Simulation summary

| crystal | space group | system | theory | density of states within about 0.2 eV of the Fermi level [states/eV per atom] |
|---|---|---|---|---|
| La4AgAl | P4/mmm | (110) surface, 10.9 Å film | GGA-PBEsol | 1.282 |